Calculated properties

Compound; System; Method; Remark; Initial-state C 1s binding-energy shift caused by the defect (one atom 3.0 Å from the defect's centre) [eV]; Initial-state Ti 2p binding-energy shift caused by the defect (one atom 3.5 Å from the defect's centre) [eV]; Initial-state Ti 2p binding-energy shift caused by the defect (mean over 5 atoms 3.6 Å from the defect's centre) [eV]
amorphous HfO₂ layer between (001)-oriented Ti₃AlC electrodes; "interstitial H (4.0 Å into the electrode from the electrode's outer plane; nearest its centre are H at 0.0 Å, Ti at 2.0 Å and Al at 2.0 Å) in a stack"; PBEsol on r²SCAN geometries; "atoms' shifts narrowly missed their lab check; one small model of the interface; the stack's own moments are left out"; 0.02; 0.01; 0.01